crystal	space group	system	method	remark	r²SCAN+rVV10 κl,avg at T = 300 K [W/m·K]	300 K lattice thermal conductivity (LTC) in the lowest-κ direction from r2SCAN Boltzmann transport calculations [W/m·K]	κL anisotropy (max/min) at 300 K from the r²SCAN phonon BTE
EuPb2I6	P-31m, no. 162	temperature: 300	Boltzmann equation in r2SCAN+rVV10	without scattering by spins	0.681	0.36	2.33